According to PBEsol+DMFT, monoclinic NbTaIn2O8 [P2] (+1.5% isotropic strain within the (010) plane) has a largest paramagnetic-state d-shell local moment at long times of 0.000 μB and a maximum equal-time d-shell moment of 1.354 μB.